First-principles data

r2SCAN run on Ni2RuCu (space group P4/mmm) finished: maximum ρλ over the transport axes = 12.7 ×10⁻¹⁶ Ω m², current spin polarisation P = 3 %